## beta-silicon nitride, substitutional technetium on the silicon site, net spin 2 μB at charge -5 and 1 μB at charge -6
HISS results
remark: an unsure charge correction; this method missed its lab check
(5-/6-) level relative to the valence band maximum: 6.32 eV
(5-/6-) level's depth below the conduction band minimum: 0.30 eV

## monoclinic hafnia (#14), substitutional niobium on the hafnium site complexed with substitutional magnesium on the hafnium site, charge -2, spin 1/2, about C1 symmetry, nucleus: Hf with 7 O at 2.06 to 2.27 Å, 3.28 Å from the atom with the most spin
r2SCAN on HSE06 geometries results
remark: hardly checked against measurements for such a metal; the isotropic part lacks core polarization
isotropic component of the ¹⁷⁷Hf hyperfine tensor: 9.19 MHz
¹⁷⁷Hf anisotropic hyperfine parameter b (A∥ = a + 2b): 0.23 MHz

## interfacial Ge in the Mo(110)/N-TiN(111) coincidence interface (N-terminated TiN), one solute atom per 0.98 nm², matched at 14:13 surface cells, rotated by 0.8°, TiN strained by 0.2% and -2.7%
r²SCAN results
remark: this method missed its lab check; an idealized interface, with no sites tried inside the TiN; the fracture surfaces are metastable
effect of solute on work of separation, per solute atom, Rice-Wang (positive = cohesion-enhancing, negative = embrittling), Mo-side fracture surface carrying the solute: -1.84 eV
change in work of separation per unit area (solute on the Mo fracture surface): -0.30 J m⁻²

## bare In0.5Ga0.5As(110) surface, intact adsorbed H2O2, coverage 0.69 per nm²
r2SCAN on r2SCAN+rVV10 geometries results
remark: the alloy is an ordered stand-in; at best metastable, as a reacted form is lower
vacuum level with the adsorbate relative to that of the adsorbate-free surface: 0.13 eV

## the reaction CHCHCH* → CHCHC* + H* on Rh(100)
harmonic transition-state theory on rev-vdW-DF2 results
remark: this method missed its lab check on barriers
log10(k1/s⁻¹), forward step, T = 200 °C: 5.2
log10(k1/s⁻¹), forward step, T = 300 °C: 6.6
log10(k1/s⁻¹), forward step, T = 400 °C: 7.6
log10 of the reverse rate constant in s⁻¹ at 300 °C, per site at unit coverages: 7.4

## ZrSi2 (Cmcm), free-standing 1.83 nm thick (001) film, 10 atomic layers
r²SCAN results
Fermi-level DOS per atom: 0.276 states/(eV atom)

## tetragonal PbTiO3(001) thin film (space group P4mm) with rhodium (001) top and bottom electrodes shorted together, 16 cation planes thick, ending in TiO2 below and PbO above, fcc Rh strained to fit the film, abrupt single-domain model, at the top electrode
spin-polarized r2SCAN+rVV10 on geometries relaxed without spin results
remark: the same calculation in r2SCAN+rVV10 missed its lab check; carriers spilled into the film in r2SCAN+rVV10, so barriers and fields reflect a pinned band edge, not the interface; includes any change in the interface's bonding
Φn(P away from electrode) − Φn(P toward electrode): 0.02 eV

## aqueous-phase scission of the silicon–germanium bond in SiH2F-GeH3 (a molecular model for SiGe) by the F⁻ ion, 3 further explicit waters, etchant at 1 mol/L, associative path
PBE0-D3(BJ)/SMD//B3LYP-D4 results
remark: this method missed its lab check; no saddle was found, so a constrained structure stands in for it
Gibbs free energy of TS3 (Si-O bond formation) relative to the separated reactants at 25 °C: 41.3 kJ/mol

## InN (space group P63mc) with 1.39% Se occupancy of the N sites (4.5×10²⁰ Se atoms per cm³), periodic array of neutral dopants, at the undoped r2SCAN lattice, no spin-orbit coupling
r²SCAN results
remark: not checked against measurements
zone-folding-corrected Fermi velocity ratio vF(doped)/vF(undoped band): 1
retained spectral weight (unfolded band, Fermi surface): 99 %
relative Se weight in the band's Fermi-surface states: 0.6 %
pre-doping band weight on the replaced atom at EF: 0.8 %

## gas-phase reaction AlMeCl2 + NH3 → AlCl2(NH2) + CH4
transition-state theory on ωB97M(2)//PBE0-D3(BJ) results
remark: not checked against measurements; the barrier from the reactants' complex may be much higher
log10(k′/s⁻¹), with k′ the pseudo-first-order rate constant at 100 Pa co-reactant and 200 °C: -0.6
log10(k′/s⁻¹), with k′ the pseudo-first-order rate constant at 100 Pa co-reactant and 300 °C: -0.2
log10(k′/s⁻¹), with k′ the pseudo-first-order rate constant at 100 Pa co-reactant and 400 °C: 0.2

## ordered AlSb0.75As0.25 (#215), substitutional zirconium on the aluminum site, an ordered alloy
r2SCAN+rVV10 results
Bader charge on Zr for defect charge state q = +1: 1.65 e

## SiO2 film on Si3N4, Si atom (bonded to 4 N at 1.65 to 1.80 Å; 2.8 Å from the defect's centre; 3.4 Å into the amorphous Si3N4 from the interface) at interstitial O (charge -2; 3.2 Å into the amorphous Si3N4 from the interface) in a stack
PBEsol ΔSCF on HSE06 geometries results
remark: atoms' shifts narrowly missed their lab check; one small model of the interface; not converged with the cell's size; the frozen core made Si's shifts 12% too large in test molecules
Si 2p binding energy shift relative to the average inside the defect-free amorphous Si3N4: -1.31 eV
Si 2p core-level shift in the initial-state approximation, relative to the average for atoms inside the amorphous Si3N4 in the absence of the defect: -1.31 eV
Si 2p binding energy shift arising from final-state effects, relative to the average line inside the amorphous Si3N4 in the absence of the defect: 0.00 eV